| compound | symmetry | case | functional | ΔE_f [eV/atom] |
|---|---|---|---|---|
| TiTa6Fe6 | R-3m, rhombohedral | - | r²SCAN | -0.11 |
| Tl2SiSe3 | P-1, triclinic | - | r2SCAN+rVV10 | -0.55 |
| Fe6O7 | C2, monoclinic | - | r2SCAN+U+rVV10 | -1.50 |
| AgBO2 | Cc | - | r2SCANh | -1.64 |
| PdIn14Ge6S28 | P-1, triclinic | - | r2SCANh | -0.57 |
| Ba2PdHfO5 | P4/mmm, tetragonal | - | HSE06 | -2.68 |
| Nb4O9(O2) | C2, monoclinic | - | r²SCAN | -2.58 |
| Pd33Se4 | Amm2 | - | r2SCAN+rVV10 | -0.07 |
| U2CN2 | P-3m1, trigonal | - | r²SCAN | -1.12 |
| Na5TlCo2Hf2V6O24 | C2/c, monoclinic | - | r²SCAN | -2.52 |
| Ti2Ni3Pd3 | P63/mmc, hexagonal | - | r²SCAN | -0.49 |
| MgHgTe2 | P3m1 | - | r2SCAN+rVV10 | -0.58 |
| Ac2NTe | P4/nmm, tetragonal | - | r²SCAN | -1.55 |
| NaTi2SnB3 | P-3m1, trigonal | - | r²SCAN | -0.73 |
| Tc3Si | C2/m | - | r²SCAN | -0.34 |
| Pt2ZnGa | P4/mmm, tetragonal | - | r²SCAN | -0.61 |
| Li7Ag32InO2F38 | P-4, tetragonal | spin-unpolarized | r²SCAN | -1.48 |
| IrOsSbTeSeS | P21, monoclinic | - | r2SCAN+rVV10 | -0.36 |
| Zr8Ge8Sb2AsTe5 | Cmm2, orthorhombic | - | PBEsol | -0.82 |
| ZnAl6SiP8 | P3m1, trigonal | - | r²SCAN | -0.62 |
| Ca2W3O8 | Cm | - | r2SCAN+U | -2.43 |
| ZnGaIO6 | P321, trigonal | - | r2SCAN+rVV10 | -1.15 |
| ordered CoGe0.3Si0.7 | P21, monoclinic | - | r²SCAN | -0.33 |
| AgHfF7 | P21 | - | r2SCAN+rVV10 | -2.75 |
| SrMgSi | P4/nmm | - | r²SCAN | -0.48 |
| Ti16Ge8O47Se | Pm | - | HSE06 | -2.60 |
| NbMoTe4 | Pmn21, orthorhombic | - | r2SCAN+D4 | -0.41 |
| La3InO6 | R-3, rhombohedral | - | r²SCAN | -3.21 |
| clinopyroxene CaFeGe2O6 | - | - | r2SCAN+U | -2.21 |
| Sc3NbP4 | Pm-3m, cubic | - | r²SCAN | -1.44 |
| K6LaIrTa6O21 | R-3, rhombohedral | - | r2SCANh | -2.85 |
| ordered Ba1.5Sr0.5Ge | P21/m, monoclinic | - | PBEsol | -0.55 |